rhombohedral Al2CTe in R3m, (11-20) surface plane, 9.1 Å thick layer; HSEsol; valence band maximum below the vacuum level: 4.86 eV
rhombohedral Sb2SSeTe in R3m, free-standing 2D crystal, 2L; r²SCAN+D4 (remark: doubtful); valence band maximum below the vacuum level: 5.96 eV
trigonal ordered Cd0.5Hg0.5Se in P3m1, (11-20) surface plane, 8.7 Å thick layer; revPBE; valence band maximum below the vacuum level: 5.57 eV
tetragonal InGa2Al2As5 in I-4m2, (100) surface plane, 4.1 Å thick layer; revPBE+D3(BJ); valence band maximum below the vacuum level: 4.97 eV
TlGaSSe, sheet; GGA-PBEsol (remark: doubtful); valence band maximum below the vacuum level: 5.32 eV
ε-diindium trisulfide, (0001) surface plane, 11.9 Å thick layer; GGA-PBEsol; valence band maximum below the vacuum level: 6.64 eV
Si2N2O in Cmc21, (110) surface, 4.7 Å film; PBE0@PBE; valence band maximum below the vacuum level: 8.13 eV
alpha-cristobalite silicon(IV) oxide in P41212, (001) surface plane, 8.9 Å thick layer; HSE06@PBE; valence band maximum below the vacuum level: 9.51 eV; vs experiment: SiO2 (amorphous): ionisation energy = 9.4 eV
BiSbTe3, indium substituting for bismuth (In_Bi) in a sheet, substitution level 1/4; PBE+D3 (remark: doubtful); valence band maximum below the vacuum level: 5.13 eV
Cd4SeTe3 in R3m, (11-20) surface, 11.5 Å film; GGA-PBE; valence band maximum below the vacuum level: 5.35 eV
HfZrPtS6, sheet; GGA-PBE; valence band maximum below the vacuum level: 6.35 eV
monoclinic ordered Hf0.8Zr0.2S2 in C2/m, free-standing 2D crystal, 1-layer slab; DFT-LDA; valence band maximum below the vacuum level: 6.42 eV
orthorhombic PbSnS2 in Amm2, free-standing 2D crystal, 2L; DFT-LDA (remark: doubtful); valence band maximum below the vacuum level: 3.80 eV
rhombohedral InAlPAs in R3m, (11-20) surface plane, 6.2 Å thick layer; GGA-PBEsol; valence band maximum below the vacuum level: 5.30 eV
rhombohedral GeSb2SeTe3 in R3m, free-standing 2D crystal, 1-layer slab; r²SCAN+rVV10 (remark: doubtful); valence band maximum below the vacuum level: 4.55 eV
monoclinic BaNCSCl in P21/m, (010) surface plane, 6.9 Å thick layer; optB86b-vdW; valence band maximum below the vacuum level: 5.52 eV